Task: estimate the HSE06 result for Cl on O's site next to Sc on Zr's site in monoclinic ZrO2 (P21/c) (charge -1, spin 1/2, on the O site with 3 Zr at a mean 2.09 Å, about C1 symmetry, nucleus: Zr with 7 O at 2.07 to 2.28 Å, 3.14 Å from the atom with the most spin) (remark: hardly checked against measurements for such a metal; much of the isotropic part may be the PAW potential's error; the isotropic part is numerically unsure by about 3 MHz; the orbital term is left out, and may be large; the isotropic part lacks core polarization).
Answer: smallest-magnitude principal value of the ⁹¹Zr hyperfine tensor 19.6 MHz, A(⁹¹Zr) principal value (middle in magnitude) 36.7 MHz and ⁹¹Zr principal hyperfine coupling constant of largest magnitude 43.6 MHz

Q: What does r²SCAN give for a Zn atom (bonded to 4 O at 1.96 to 2.06 Å) in amorphous In-Zn-O with In:Zn = 1:2 (no defects, quench #3) (remark: such values missed their lab check; a learned potential made the glass; the sign means little, as η is near 1)?
A: The C_Q(⁶⁷Zn) is 11.6 MHz and the EFG asymmetry parameter η is 0.93.

Q: What does r2SCAN+rVV10 give for HCOOH adsorbed on bare GaN(10-10) (coverage 1.01 per nm², reacted: split into CHO2 (on Ga) and H (on N), 1 O-H bond opened) (remark: not checked against measurements; other products may be lower)?
A: The energy change on reactive adsorption of the gas-phase molecule (negative if exothermic) is -3.30 eV.

Task: estimate the r2SCAN+rVV10 result for Mn_5 on clean ZrN(100) (adsorption only, no surface reaction) (remark: this method missed its lab check).
Answer: energy of the heaped or upright form relative to the flat-lying form -0.63 eV

Q: What does r2SCAN+rVV10 give for the etch reaction MgF2(s) + 2 H(Me2amd)(g) → Mg(Me2amd)2(g) + 2 HF(g) (Me2amd = N,N'-dimethylacetamidinate) of bulk crystalline MgF2 (P42/mnm)?
A: The overall reaction energy per removed atom is 4.53 eV.

Q: What does RPBE//r2SCAN+rVV10 give for the etch step (*Ge)(*GeH)2GeI + I2(g) → (*Ge)(*GeH)GeI2 + *GeHI (I2 breaking the Ge-Ge chain bond) on Ge(110) with one H on each top Ge atom (in-plane supercell area: 1.36 nm2) (remark: not checked against measurements)?
A: The energy change of reaction from isolated reactants to product, best site found is 1.99 eV.

Q: What does r2SCAN+rVV10 on rescaled r2SCAN geometries give for the P–vacancy complex in Ta (Im-3m) (equilibrium vacancies, 1 bar P2, compound formation excluded) (remark: not checked against measurements; beyond the dilute limit, so only a formal value)?
A: The log10 of the equilibrium concentration of dissolved P in atoms per host atom at 100 °C is 19.6, the log10 of the equilibrium concentration of dissolved P in atoms per host atom at 400 °C is 9.2 and the log10 of the equilibrium concentration of dissolved P in atoms per host atom at 800 °C is 4.5.

Q: What does HSE06 on r2SCAN geometries give for β-Ga2O3:Se (C2/m) with [Se] = 1.6×10²¹ cm⁻³ (4.17% of the Ga sites) (periodic supercell, dopant charge state q = 0, site next to 4 O, undoped r2SCAN cell parameters, site point group m, SOC not included) (remark: not checked against measurements; another form is close in energy, and other methods may prefer it)?
A: The calculated mean energy of the lowest majority-channel dopant-induced gap band relative to the valence-band maximum is 0.81 eV, the calculated bottom of the lowest majority-spin impurity band in the gap, above the valence band edge is 0.47 eV, the calculated top of the lowest majority-spin impurity band in the gap above the valence band edge is 0.90 eV, the occupation of the lowest majority-spin impurity-derived band between the VBM and CBM is 100 %, the localization on Se of the lowest majority-spin impurity band in the gap is 16 % and the weight on atoms neighboring Se of the lowest majority-spin impurity band in the band gap is 65 %.

Task: estimate the PBEsol ΔSCF on r2SCAN+rVV10 geometries result for a C atom (bonded to 3 H and N; C-N 1.47 Å; one of 2 alike) of intact adsorbed HfCp(NMe2)3 on hydroxylated wurtzite ZnO(0001), with 5.6 bridging OH per nm² (coverage 0.92 per nm²) (remark: not checked against measurements; the slab has an unscreened polarization field; partly dissociated, with a bond stretched by over 18%; a bond of the surface opens).
Answer: binding-energy shift of the C 1s photoelectron line from that of C with 3 H and one N as bonded neighbours in the gaseous HfCp(NMe2)3 precursor -2.50 eV

Task: estimate the PBEsol result for the band of the scissor of NH2 bonded to Hf and N (mixed with the scissor of NH2 bonded to Hf and Si; one mode per cell) at the reacting site after the step N-HfCl3* + N2H4 → N-HfCl2(NHNH2)* + HCl (earlier: HfCl4 binds at N-H and loses Cl as HCl) on β-phase Si3N4 (0001) surface with areal densities of 6.0 NH2/nm² and 6.0 NH/nm² (slab model with a cell area of 1.5 nm²) (remark: such values missed their lab check in r2SCAN+rVV10; the product may have lower forms).
Answer: band position (harmonic approximation) 1549 1/cm

Q: What does r2SCAN+rVV10 on rescaled rev-vdW-DF2 geometries give for rhodium incorporated substitutionally at one lattice site 5.2 Å into ferromagnetic nickel from its (100) surface (remark: the same calculation in rev-vdW-DF2 missed its lab check on pure metals)?
A: The E_f(Rh_Ni) vs. solid Rh and FM bulk Ni is 0.08 eV.

Q: What does r2SCAN + T-matrix and Boltzmann transport give for W on Ge's site in zinc-blende GeSi (F-43m) (ordered model, charge -2, no free-carrier scattering, 1e20 defects/cm³) (remark: this method missed its lab check on dopants that give free carriers; the real, disordered material conducts heat much less well)?
A: The decrease in the lattice contribution to the thermal conductivity at 300 K is 67 % and the additional thermal resistivity at 300 K is 16 m K/kW.

Q: What does r2SCAN with HSE06 band edges give for Ni on In's site in InAl3As4 (P-43m) (an ordered alloy) (remark: this method missed its lab check on levels)?
A: The zero-phonon energy for electron capture at a centre of charge 0 is 1.32 eV, the Franck–Condon shift for electron capture at charge 0 is 0.18 eV, the average phonon energy for electron capture in charge state 0 is 30 meV, the Huang–Rhys factor S (lower bound, electron capture, q = 0) is 5.9, the classical energy barrier to non-radiative electron capture by the defect in charge state 0 is 1.82 eV and the emission FWHM at 300 K for electron capture in charge state 0 is 0.24 eV.

Q: What does r2SCAN+rVV10 give for H-terminated 4H-SiC(000-1) (one H per top C atom) after adsorption of 2.0 HF per nm² (in-plane supercell area: 0.98 nm2) (remark: a rebuilt layer, which a real surface needn't reach; on the hexagonally stacked one of this polytype's two terraces)?
A: The mean Bader charge per added fluorine atom bonded to 1 Si is -0.89 e and the mean F-Si bond length for added fluorine bonded to 1 Si is 1.623 angstrom.

Q: What does PBEsol on HSE06 geometries give for the Ca_Al-Cu_i complex in corundum (Al2O3) (charge +1, spin 1/2, about C1 symmetry, nucleus: Cu with 6 O at 1.86 to 2.03 Å and 2 Al at 2.23 to 2.27 Å, part of the defect and with the most spin) (remark: transition-metal guests' couplings missed their lab check; much of the isotropic part may be the PAW potential's error; the orbital term is left out, and may be large)?
A: The isotropic ⁶³Cu HFCC is -119 MHz.

Q: What does transition-state theory with Eckart tunneling on ωB97M-V//ωB97X-D3(BJ) give for the vapor-phase conversion of RhF6 and BCl3 into RhClF5 and BCl2F by exchange of ligands (remark: not checked against measurements; in ωB97M-V at 300 °C it's limited by collisions, so only an upper bound; overstated, as the saddle lies below the reactants; the pair may be trapped as a complex)?
A: The log₁₀ of the second-order rate constant (cm³ molecule⁻¹ s⁻¹) in the infinite-pressure limit at 100 °C is -9.6, the log₁₀ of the second-order rate constant (cm³ molecule⁻¹ s⁻¹) in the infinite-pressure limit at 200 °C is -9.5, the log₁₀ of the second-order rate constant (cm³ molecule⁻¹ s⁻¹) in the infinite-pressure limit at 300 °C is -9.5 and the log₁₀ of the second-order rate constant (cm³ molecule⁻¹ s⁻¹) in the infinite-pressure limit at 400 °C is -9.5.